First-principles data

Calculations on PtScP [Pnma] (axes b < a < c) with r²SCAN yield a lattice constant a of 6.675 Å, a lattice constant b of 3.829 Å and a lattice constant c of 7.412 Å.

With GGA-PBEsol, we obtain for wurtzite-structure AlN containing 8.33 at.% zinc and 8.33 at.% zirconium relative to total cations ((0001) film at -3% biaxial strain, one quasi-random Al40Zn4Zr4N48 cell, single domain) (remark: not checked against measurements) a piezoelectric constant e33 of 1.31 C/m², a piezoelectric constant e31 of -0.86 C/m², a piezoelectric constant e15 of -0.60 C/m² and a piezoelectric constant e31,f of a clamped film of -1.30 C/m².

Calculations on an O atom (bonded to 3 In and 1 Zn; 3.87 Å from the defect) at interstitial H (charge -1; as H on metal; nearest metals Zn at 1.7 Å, In at 1.8 Å, Zn at 2.8 Å, In at 2.8 Å and Ga at 2.9 Å) in InGaZnO4 (amorphous) with LAK on r2SCAN geometries (remark: such values missed their lab check; a learned potential made the glass; usually not the lowest form at this charge) yield a quadrupole coupling C_Q of ¹⁷O of 3.10 MHz.

Calculations on the elementary step N(CH3)2* → CH3NCH2* + H* on the Si-terminated (011) surface of IrSi (axes b < a < c) with harmonic transition-state theory on optB88-vdW//rev-vdW-DF2 (remark: the same calculation in rev-vdW-DF2 missed its lab check on barriers) yield a log10 of the forward rate constant in s⁻¹ (200 °C) of 5.6, a log10 of the forward rate constant in s⁻¹ (300 °C) of 6.7, a log10 of the forward rate constant in s⁻¹ (400 °C) of 7.5 and a log10 of the backward rate constant in s⁻¹ (300 °C, per site at unit coverages) of 10.5.

With r²SCAN, we obtain for InP (F-43m) with Si on 3.12% of the P sites (6.1×10²⁰ cm⁻³) (periodic array of neutral dopants, at the undoped r2SCAN+rVV10 lattice, no spin-orbit coupling) (remark: not checked against measurements) a band velocity relative to the undoped band's (corrected for the array's band folding, at the Fermi surface) of 1, a spectral weight kept by the unfolded band (at the Fermi surface) of 78 %, a share of the band on Si (at the Fermi surface) of 7.4 % and a share of the band on the replaced atom before doping (at the Fermi surface) of 2.3 %.

With optB88-vdW//rev-vdW-DF2, we obtain for the reaction HCO* → CO* + H* on Si-terminated tetragonal WSi2(112) (remark: not checked against measurements) a reaction energy (each species adsorbed separately) of 0.11 eV.

Calculations on anatase-type TiO2 containing 1 oxygen vacancy and 2 Ti-site Sc for every 12 formula units (lowest arrangement found, stress-free, space group P1) with r2SCAN+rVV10 (remark: not checked against measurements) yield a shortest lattice constant of 3.767 Å, a middle lattice constant of 3.855 Å, a longest lattice constant of 9.811 Å, a volume per formula unit of 35.62 Å³ and a largest displacement from an ideal site of 0.71 Å.

Calculations on cyclo[CH(CH2CH3)CH2CH2CH2CH2] adsorbed on Ni(111) with rev-vdW-DF2 (remark: this method missed its lab check on binding energies) yield a harmonic free energy of adsorption at 10 Pa (200 °C) of 0.47 eV, a harmonic free energy of adsorption at 10 Pa (300 °C) of 0.73 eV and a harmonic free energy of adsorption at 10 Pa (400 °C) of 0.98 eV.

Calculations on the SiCl3⁻ + BCl2 fragmentation channel in DEA to gaseous B(SiCl3)Cl2 with CCSD(T)//ωB97X-D3(BJ) (remark: not checked against measurements) yield a thermochemical threshold energy at 0 K of 0.86 eV.

Calculations on Ti4P3 [I-43d] (r2SCAN structure) with r²SCAN yield a product ρλ of resistivity and mean free path (constant mean free path) of 16.3 ×10⁻¹⁶ Ω m².

With r²SCAN, we obtain for the non-dissociated screw dislocation in SiC [F-43m] (Burgers vector 1/2⟨110⟩, line along ⟨110⟩, core structure: shuffle set, in the middle of a six-membered ring, dipole array with cores 15 Å apart) (remark: this method missed its lab check; the lowest core is split in two, so its energy depends on the cell) a core energy above that of the lowest structure in r2SCAN of 0.234 eV/Å.

Calculations on AlTiCu2 [Fm-3m] ((001) top surface, current in that plane and perpendicular to [110], single crystal with fully diffuse surfaces) with r2SCAN + a Boltzmann size-effect model (remark: not checked against measurements; its bulk resistivity comes from a calculation that missed its lab check) yield a thin-film resistivity at 295 K (5 nm thick) of 23.6 μΩ cm, a thin-film resistivity at 295 K (10 nm thick) of 19.7 μΩ cm and a thin-film resistivity at 295 K (20 nm thick) of 17.6 μΩ cm.

Calculations on the reaction TaCp(CO)4* → TaCp(CO)3* + CO* on Si-terminated TaSi2(10-12) with RPBE//rev-vdW-DF2 (remark: no saddle, and the path may rise further) yield an energy of the proposed path's top relative to the gas-phase reactant of 1.46 eV.

With CCSD(T)//ωB97X-D3(BJ), we obtain for gaseous SiHF2 (name: difluorosilyl radical) an adiabatic ionization energy of 8.35 eV and an adiabatic electron affinity of 1.71 eV.

Calculations on the reaction O-H* + InEt3 → O-InEt2* + C2H6 (first ligand exchange) on hydroxylated rutile-phase SnO2(110) bearing 4.7 terminal and 4.7 bridging OH groups per nm² (1.29 nm² cell) with r2SCAN+rVV10 (remark: other bonds change too; sensitive to the slab's thickness) yield a length of the new In-O bond in the product of 2.19 Å.

With PBEsol ΔSCF on r2SCAN+rVV10 geometries, we obtain for a C atom (in C3H9Si; bonded to 3 H and Si; one of 3 alike) of the adsorbed product of the step O-H* + SiMe3(NMe2) → O-SiMe3* + HNMe2 on Si0.5Ge0.5(100) with OH and H coadsorbed at the Si and Ge sites, respectively, of every dimer, on alternate sides of the row (coverage 0.82 per nm²) (remark: not checked against measurements; one random arrangement of the alloy; the product may have lower forms) a core-level C 1s binding-energy shift (relative to C bonded to 3 H and Si in gaseous SiMe3(NMe2)) of -1.06 eV.